r²SCAN+D3(BJ) run on Lu₂Si₂O₇ (#12), Ta_Lu center, 1 out of 6 finished: M_tot per cell = 2 μB, largest local spin magnetic moment μ_spin = 1.031 μB
HSE12 run on CoMoP2 (P63/mmc), (11-20) surface, 8.2 Å film finished: work function φ = 4.83 eV
r²SCAN run on (112̄0) Ru₂CoNi₃ surface (#156), thickness t = 7.8 Å (remark: doubtful: it includes the strain energy of another functional's geometry) finished: E_surf = 2.50 J/m²
HSE run on rocksalt CrN, Na_Cr center, 1 out of 16 (remark: not the ground state; doubtful) finished: M_tot per cell = 43 μB
HISS run on ScZr5N6 (C2/m), (010) surface, 14.5 Å film finished: theoretical band-gap energy = 0.00 eV
HSE run on (110) Cs₂Zn₂STe₂ surface (#12), thickness t = 8.2 Å finished: E_surf = 0.16 J/m²
HSE run on MgAl₂O₄ (#63), Nb_Mg center, 1 out of 10 finished: theoretical largest spacing between adjacent energy levels near the Fermi level = 4.692 eV, theoretical energy gap between occupied and unoccupied states = 1.588 eV, M_tot per cell = 1 μB, largest local spin magnetic moment μ_spin = 0.594 μB
HSE run on (111) L12 MgPt₃ surface, thickness t = 6.8 Å finished: theoretical band-gap energy = 0.00 eV
r²SCAN run on Rb₂Te₅ (#12) finished: volume per atom = 40.4 Å³ per atom
DFT-LDA run on Ba4TeSe3 (Im-3m) (remark: doubtful: it includes the strain energy of another functional's geometry) finished: mixing energy relative to BaTe and BaSe in the Pm3̄m structure = 18.81 meV per atom
GGA-PBEsol run on (100) URu₂Si₂ surface (#139), thickness t = 8.2 Å (remark: not the ground state) finished: work function φ = 4.42 eV
HSE run on Mg₂ZnCoF₈ (#2) finished: largest local spin magnetic moment μ_spin = 2.627 μB